Crystal  Space group  Case  Functional  Remark  Result
MnFe₅Ni₂ intermetallic  Pmmm  -  vdW-DF2  -  electronic DOS in a window of about ±0.2 eV centered on the Fermi energy 1.075 states/eV per atom; spin polarisation near the Fermi level -40.95 %; maximum local spin moment 3.087 μ_B
WMoO₅ (tungsten molybdenum oxide)  Amm2  at 2 GPa  LAK  -  electronic DOS in a window of about ±0.2 eV centered on the Fermi energy 0.284 states/eV per atom
Ir₅Ag intermetallic  P4/mmm  -  GAM  -  electronic DOS in a window of about ±0.2 eV centered on the Fermi energy 1.013 states/eV per atom
rutile-type tantalum dioxide  -  (110) biaxial strain, ε = -3.6%  r2SCAN meta-GGA  -  electronic DOS in a window of about ±0.2 eV centered on the Fermi energy 0.309 states/eV per atom; ΔE vs. the undeformed cell 73.84 meV per atom; average of the two in-plane principal stresses (tension taken as positive) -30.07 GPa
MnPd₂Co intermetallic  I4/mmm  -  r2SCAN meta-GGA  -  electronic DOS in a window of about ±0.2 eV centered on the Fermi energy 0.546 states/eV per atom; average electron speed at the Fermi level 4.477 10⁵ m/s; spin polarisation near the Fermi level -51.27 %; maximum local spin moment 4.088 μ_B; atomic orbital magnetic moment (most magnetic element) 0.011 μ_B
BaAu₄Sb₂ (barium gold antimonide)  R3̄m  -  HSE06 hybrid DFT  -  electronic DOS in a window of about ±0.2 eV centered on the Fermi energy 0.181 states/eV per atom
Ba₂SbGeAs  P2₁/m  -  r2SCAN meta-GGA  doubtful  electronic DOS in a window of about ±0.2 eV centered on the Fermi energy 0.099 states/eV per atom
TaIrNi2  P4/mmm  on the lattice of TaCoNi2  r2SCAN meta-GGA  -  electronic DOS in a window of about ±0.2 eV centered on the Fermi energy 0.221 states/eV per atom; average electron speed at the Fermi level 3.514 10⁵ m/s; polycrystalline shear modulus in the Voigt-Reuss-Hill approximation 178.6 GPa; Young's modulus E in the Hill approximation 468.4 GPa; elastic stiffness constant C11 606.0 GPa; elastic stiffness constant C12 408.6 GPa
KScRu₂O₆ (potassium scandium ruthenium oxide)  P4/mmm  at 3 GPa  DFT (PBEsol)  -  electronic DOS in a window of about ±0.2 eV centered on the Fermi energy 0.577 states/eV per atom
Ti₅WCo₄ intermetallic  P4/mmm  -  r2SCAN-L  -  electronic DOS in a window of about ±0.2 eV centered on the Fermi energy 1.038 states/eV per atom
Al₃Sb₂Se  Immm  -  HSE12s+SOC  -  electronic DOS in a window of about ±0.2 eV centered on the Fermi energy 0.207 states/eV per atom
ScNiZnAl intermetallic  F4̄3m  -  r2SCAN+rVV10  -  electronic DOS in a window of about ±0.2 eV centered on the Fermi energy 0.446 states/eV per atom; average electron speed at the Fermi level 4.453 10⁵ m/s
titanium tritelluride  P4/mmm  with the lattice vectors of SnTe₃  DFT-LDA  -  electronic DOS in a window of about ±0.2 eV centered on the Fermi energy 1.307 states/eV per atom; spin polarisation near the Fermi level 73.48 %; maximum local spin moment 1.333 μ_B
ZrTi2V6  C2/m  at 5 GPa  BLYP  -  electronic DOS in a window of about ±0.2 eV centered on the Fermi energy 1.553 states/eV per atom
YFe₂GeP  I4mm  +2.4% uniaxial deformation along [110]  r2SCAN meta-GGA  -  electronic DOS in a window of about ±0.2 eV centered on the Fermi energy 0.495 states/eV per atom; ΔE vs. the undeformed cell 6.899 meV per atom; applied uniaxial stress (σ > 0 for tension) 6.283 GPa
V₂Re₇ intermetallic  P3̄m1  -  r2SCAN meta-GGA  -  electronic DOS in a window of about ±0.2 eV centered on the Fermi energy 0.755 states/eV per atom
Sc₃Se₂S₂  C2/m  +2% uniaxial deformation along [010]  r2SCAN meta-GGA  -  electronic DOS in a window of about ±0.2 eV centered on the Fermi energy 0.434 states/eV per atom; ΔE vs. the undeformed cell 2.742 meV per atom; applied uniaxial stress (σ > 0 for tension) 2.005 GPa
Ti₄Mn₃Fe intermetallic  P4/mmm  -  AM05  -  electronic DOS in a window of about ±0.2 eV centered on the Fermi energy 0.945 states/eV per atom
V₃Fe intermetallic  Pm3̄n  -  OFR2  doubtful  electronic DOS in a window of about ±0.2 eV centered on the Fermi energy 0.757 states/eV per atom
Sr₂PtCoSi₂ (strontium platinum cobalt silicide)  P4̄m2  -  WC  -  electronic DOS in a window of about ±0.2 eV centered on the Fermi energy 0.530 states/eV per atom
Co₂WGe₃ (cobalt tungsten germanide)  P4̄m2  with the lattice vectors of Co₂WSi₃  SCAN  -  electronic DOS in a window of about ±0.2 eV centered on the Fermi energy 0.106 states/eV per atom
KZn₄Bi₃ intermetallic  P4/mmm  -  HSE06 hybrid DFT  -  electronic DOS in a window of about ±0.2 eV centered on the Fermi energy 0.090 states/eV per atom
Mo₂IrGe₂ (molybdenum iridium germanide)  P4/mbm  -  r2SCAN meta-GGA  -  electronic DOS in a window of about ±0.2 eV centered on the Fermi energy 0.906 states/eV per atom
ZrSnSe2Te2  P2/m  on the lattice of TiSnSe2Te2  PBEsol+SOC  -  electronic DOS in a window of about ±0.2 eV centered on the Fermi energy 0.463 states/eV per atom